DFT results

Within DD-r2SCAN, fluorine substituting for oxygen in baddeleyite-type HfO₂ (3-fold Hf-coordinated O site, mean distance 2.08 Å, total magnetic moment 1 μB for q = 0 and 0 μB for q = -1) (remark: a lower electronic state was found; the host also self-traps holes; such values missed their lab check) is found to have a vertical emission energy if radiative (hole capture at charge -1) of 5.36 eV.